{"formula": "AgCu2S4Sb", "sg": "I-42m", "case": "antimony vacancy defect", "xc": "hybrid DFT (HSE06)", "remark": "further charges may be stable", "(+1/0) CTL above the VBM [eV]": 0.71, "donor ionization energy (+1/0) [eV]": 0.00}
{"formula": "RuB", "sg": "P-6m2", "case": "B migration by the interstitial mechanism, path: the easiest that leads in all three directions", "xc": "r2SCAN on a learned potential's paths", "activation energy for migration in all three dimensions [eV]": 2.94}